Simulation summary

Task: estimate the r2SCAN+rVV10 with HSE06 band edges result for Sc2C(0001) on top of LaAsTe(001) (remark: this method failed a lab check: a barrier's change between two metals on one substrate).
Answer: n-type barrier height -0.20 eV and p-type barrier height 0.65 eV

Task: estimate the r2SCAN with HSE06 band edges result for the VPd3/AlN(0001) metal-semiconductor junction (remark: this method failed its lab check).
Answer: n-type barrier height 2.99 eV and p-type barrier height 2.62 eV

Task: estimate the r2SCAN with HSE06 band edges result for the CoSi2/AlGaAs2(001) metal-semiconductor junction (remark: this method failed a lab check: a barrier's change between two contacts on one III–V crystal; this method failed a lab check: a barrier's change between two nitrides or other such compounds on Si or Ge).
Answer: n-type barrier height 1.00 eV and p-type barrier height 0.73 eV

Q: What does r2SCAN with HSE06 band edges give for the LuSi/InAlAs2(001) metal-semiconductor junction (remark: this method failed its lab check)?
A: The n-type barrier height is 0.19 eV and the p-type barrier height is 1.17 eV.

Task: estimate the r2SCAN with HSE06 band edges result for the HfB2/AlSb(001) metal-semiconductor junction (remark: this method failed a lab check: a barrier's change between two contacts on one III–V crystal; this method failed a lab check: a barrier's change between two nitrides or other such compounds on Si or Ge).
Answer: n-type barrier height 0.86 eV and p-type barrier height 0.71 eV

Q: What does r2SCAN with HSE06 band edges give for the Nb3Te4/AlP(001) metal-semiconductor junction (remark: this method failed its lab check)?
A: The n-type barrier height is 0.73 eV and the p-type barrier height is 1.52 eV.

Q: What does r2SCAN with HSE06 band edges give for the SrVO3/CdSe(0001) metal-semiconductor junction (remark: this method failed its lab check)?
A: The n-type barrier height is -0.29 eV and the p-type barrier height is 1.70 eV.

Q: What does r2SCAN+rVV10 with HSE06 band edges give for hexagonal NbN(10-10) on top of LiCl(100) (remark: this method failed a lab check: a barrier's change between two metals on one substrate)?
A: The n-type barrier height is 5.56 eV and the p-type barrier height is 2.33 eV.

Task: estimate the r2SCAN+rVV10 with HSE06 band edges result for LiTl(110) on top of RuGe(110) (remark: this method failed a lab check: a barrier's change between two metals on one substrate).
Answer: n-type barrier height 0.37 eV and p-type barrier height 0.18 eV

Task: estimate the r2SCAN with hybrid band edges result for the a-Si0.9Al0.1N1.3/Ga2AsSb interface (remark: a learned potential made the glass; this method failed its lab check).
Answer: conduction band discontinuity (Si0.9Al0.1N1.3 minus Ga2AsSb) 2.517 eV and valence band discontinuity (barrier for holes from Ga2AsSb into Si0.9Al0.1N1.3) 1.819 eV

Q: What does r2SCAN+rVV10 with HSE06 band edges give for P-3m1 Sc2C(0001) on C2/m Ga4GeO8(20-1) (remark: this method failed a lab check: a barrier's change between two metals on one substrate)?
A: The n-type barrier height is 0.13 eV and the p-type barrier height is 4.12 eV.

Q: What does r2SCAN with HSE06 band edges give for the Rh2Si/CdSe(0001) metal-semiconductor junction (remark: this method failed a lab check: a barrier's change between two contacts on one III–V crystal; this method failed a lab check: a barrier's change between two nitrides or other such compounds on Si or Ge)?
A: The n-type barrier height is -0.20 eV and the p-type barrier height is 1.62 eV.

Q: What does r2SCAN with HSE06 band edges give for the Rh2Sn/GaP(001) metal-semiconductor junction (remark: this method failed its lab check)?
A: The n-type barrier height is 1.31 eV and the p-type barrier height is 0.93 eV.

Task: estimate the HSE result for the PdSi/Si interface with PdSi(001) ∥ Si(111) (remark: an idealized interface; the same calculation in r2SCAN failed its lab check).
Answer: n-type SBH 0.71 eV and φ_B,p 0.44 eV

Task: estimate the r2SCAN+rVV10 with HSE06 band edges result for CuAl2(211) on top of ZnSnSb2(110) (remark: this method failed a lab check: a barrier's change between two metals on one substrate).
Answer: n-type barrier height 0.24 eV and p-type barrier height 0.12 eV

Q: What does r2SCAN+rVV10 with HSE06 band edges give for Pb(111) on SrO-ended SrTiO3(001)?
A: The n-type barrier height is 1.10 eV.